First-principles data

Calculations on Al(Zn) in ZnNiAs (space group F-43m, No. 216) (1 in 8) with HSE03 yield a density of states within about 0.4 eV of the Fermi level of 0.332 states/eV per atom.
With DFT (PBEsol), we obtain for HfMnIr2 (space group Pmmm) a density of states within about 0.4 eV of the Fermi level of 0.544 states/eV per atom and a largest spin moment on one atom of 3.349 μB.
With HSE06 hybrid DFT, we obtain for FeRu2Ti3 (space group P4/mmm, No. 123) (remark: doubtful: the average over energy may be far from the value at the Fermi level itself, and can even change the other way) a density of states within about 0.4 eV of the Fermi level of 0.155 states/eV per atom.
Calculations on La(Au)× in AlAuLa (space group Imm2, No. 44) (24-atom cell) with TASK yield a density of states within about 0.4 eV of the Fermi level of 0.566 states/eV per atom.
Calculations on Pd(Zr) (8-fold site) in D88 Zr5Si3 (1 in 20) with r2SCAN meta-GGA yield a density of states within about 0.4 eV of the Fermi level of 0.535 states/eV per atom.
With r2SCAN meta-GGA, we obtain for V(Al)× (site 3 of 4) in Al8Hf3Sc (space group P3m1, No. 156) (36-atom cell) a density of states within about 0.4 eV of the Fermi level of 0.495 states/eV per atom.
With HSE06 hybrid DFT, we obtain for In(Ag) in Ag (1 in 27) (remark: doubtful) a density of states within about 0.4 eV of the Fermi level of 0.288 states/eV per atom.
Calculations on Sb(Si) in AlCaSi (space group I41md, No. 109) (1 in 10) with AM05 yield a density of states within about 0.4 eV of the Fermi level of 0.342 states/eV per atom.
With BEEF-vdW, we obtain for Ru2CoIr12 (space group I4/m, No. 87) a density of states within about 0.4 eV of the Fermi level of 1.020 states/eV per atom, a spin polarisation near the Fermi level of -1.92 % and a largest spin moment on one atom of 1.343 μB.
Calculations on In(Pd) (site 1 of 5) in Pd14MgSb (space group P4/mmm, No. 123) (1 in 28) with DFT (PBEsol) yield a density of states within about 0.4 eV of the Fermi level of 1.034 states/eV per atom.
Calculations on Y(Pd) in CsCl-type InPd (1 in 16) with r2SCAN+SOC yield a density of states within about 0.4 eV of the Fermi level of 0.398 states/eV per atom.
Calculations on Hf substituting for Ti in TiNiAl5 (space group R3m) (1 in 4) with TM yield a density of states within about 0.4 eV of the Fermi level of 0.516 states/eV per atom.
With SG4, we obtain for V(In)× (site 2 of 2) in BiIn3Te4 (space group I4/mmm, No. 139) (32-atom cell) a density of states within about 0.4 eV of the Fermi level of 0.427 states/eV per atom.
Calculations on Pd substituting for Ni (next to 2 Co, 3 Ni and 6 Si) in Co3Ni3Si4 (space group Pmm2) (1 in 12) with r2SCAN+rVV10 yield a density of states within about 0.4 eV of the Fermi level of 0.537 states/eV per atom, a spin polarisation near the Fermi level of -22.43 %, a net spin moment of the cell of 12.12 μB and a largest spin moment on one atom of 1.397 μB.
Calculations on CrMo5W2N8 (space group P3m1, No. 156) with r2SCAN meta-GGA yield a density of states within about 0.4 eV of the Fermi level of 0.449 states/eV per atom.
With HSE06 hybrid DFT, we obtain for Ga2NiRh3 (space group P4/mmm, No. 123) a density of states within about 0.4 eV of the Fermi level of 0.299 states/eV per atom, a spin polarisation near the Fermi level of -49.97 % and a largest spin moment on one atom of 1.265 μB.
With r2SCAN-L, we obtain for V(Nb)× (site 1 of 2) in TiNb2Ta4C7 (space group Cm, No. 8) (42-atom cell) a density of states within about 0.4 eV of the Fermi level of 0.290 states/eV per atom.
Calculations on Pd6NbSb (space group P4/mmm, No. 123) with HSEsol yield a density of states within about 0.4 eV of the Fermi level of 0.406 states/eV per atom.
Calculations on V(Nb)× (next to 4 S and 2 Se) in MoNbS2Se2 (space group Imm2, No. 44) (24-atom cell) with r2SCAN+rVV10 yield a density of states within about 0.4 eV of the Fermi level of 0.269 states/eV per atom.
Calculations on Ni4LaSi2 (space group I4/mcm, No. 140) with OFR2 yield a density of states within about 0.4 eV of the Fermi level of 0.654 states/eV per atom.
With optB88-vdW, we obtain for Ba5Sr4 (space group I4/mmm) a density of states within about 0.4 eV of the Fermi level of 1.430 states/eV per atom.
Calculations on LiSr2RuO6 (space group Fm-3m) with DFT (PBEsol) yield a density of states within about 0.4 eV of the Fermi level of 0.469 states/eV per atom.
Calculations on Co6MgP4 (space group P-6m2, No. 187) with DFT (PBEsol) yield a density of states within about 0.4 eV of the Fermi level of 0.566 states/eV per atom.
With optB88-vdW, we obtain for 1T-TaS2 (space group P-3m1, No. 164) a density of states within about 0.4 eV of the Fermi level of 0.462 states/eV per atom.